{"compound": "Cs2PdSb2", "space_group": "Cmcm", "method": "r2SCAN+rVV10", "density [g/cm³]": 5.32, "energy above competing phases [meV/atom]": -42, "cohesive energy [eV/atom]": 2.94}
{"compound": "VMoO3", "space_group": "R3c", "method": "r2SCAN+U", "formation energy [eV per atom]": -2.2}